{"compound": "Sn_3 on graphene", "system": "lowest heaped or upright form", "method": "r2SCAN+rVV10", "remark": "the heaped form may be barely stable, or a saddle", "shortest Sn-Sn distance within the cluster [Å]": 2.83, "shortest distance to a surface C atom [Å]": 3.64, "net Bader charge on the cluster [e]": 0.04, "net Hirshfeld spin moment on the cluster [μB]": 1.9, "adhesion energy against the free cluster frozen in this shape (positive if bound) [eV]": 0.38}
{"compound": "CH₂C(O)O* → CHC(O)O* + H* on Mo(321)", "method": "r2SCAN+rVV10//rev-vdW-DF2", "remark": "not checked against measurements", "reaction energy (each species adsorbed separately) [eV]": -0.49}
{"compound": "the gas-phase reaction cyclo[C(O)CH2CHCHCHCHCHCH] → cyclo[C(O)CHCHCHCHCHCHCH] + H", "method": "CCSD(T)//PBE0-D3(BJ)", "remark": "a species has a lower, rearranged form", "reaction enthalpy at 298 K [kJ/mol]": 368.1}
{"compound": "amorphous SiBCN with 8 at.% H (Si₂₈B₂₄N₅₄C₈H₁₀ model)", "system": "one NH3 molecule, at one cell's bottleneck, in a ring of 6 Si, 3 B, 2 C and 7 N atoms, centred 1.44 Å from the nearest atom of the undisturbed glass, closest contact N to H 1.99 Å", "method": "r2SCAN on r2SCAN+rVV10 geometries", "remark": "not checked against measurements; the glass is a bond-switching model; for the intact gas, which may also react with the glass; counted from a lower form of the glass", "barrier to diffusion (highest point of the easiest path through the glass, relative to the lowest site) [eV]": 3.12}
{"compound": "amorphous In-Ga oxide (In:Ga = 1:2)", "system": "Ga atom (neighbours O at 1.81, 1.84, 1.93 and 2.15 Å; H at 1.72 Å; nearest metal Ga at 2.80 Å; 1.72 Å from the defect) at an O vacancy holding two H (charge +2; as one H on metal and a hydroxyl; the missing O was bonded to 4 Ga; nearest metals Ga at 1.8 Å, Ga at 2.0 Å, Ga at 2.2 Å, Ga at 2.2 Å and Ga at 3.3 Å)", "method": "r2SCAN ΔSCF", "remark": "not checked against measurements; a learned potential made the glass; without the cell's charged background, about 0.2 eV higher per unit of positive charge", "core-level Ga 2p binding-energy shift (relative to its element's mean in the defect-free film) [eV]": 0.04}
{"compound": "AlN", "space_group": "P63mc", "system": "ordered alloy with Y on 1 of 8 Al sites, wurtzite structure, neutral Al7YN8 cell of symmetry P3m1, in tension along [0001], other stresses relaxed", "method": "GGA-PBEsol", "remark": "not checked against measurements; earlier instabilities weren't tested; the crystal gives way abruptly", "ideal tensile strength (first peak of the true stress) [GPa]": 29.8, "engineering tensile strain at the peak stress [%]": 14.1}
{"compound": "Rh(C₂H₅)(CO)₂* on Rh(111)", "method": "r2SCAN+rVV10//rev-vdW-DF2", "remark": "the same calculation in rev-vdW-DF2 missed its lab check; the slab's lower magnetic state isn't used", "formation energy (against Rh(s), CH4(g), H2O(g) and H2(g)) [eV]": 3.54}
{"compound": "Ru(101̄0) with one Ru atom 4.6 Å below the surface replaced by P", "method": "RPBE on rescaled rev-vdW-DF2 geometries", "remark": "the same calculation in rev-vdW-DF2 missed its lab check on pure metals", "substitution energy (P taken from gaseous PH3 minus 3/2 H2, Ru returned to solid Ru) [eV]": 0.75}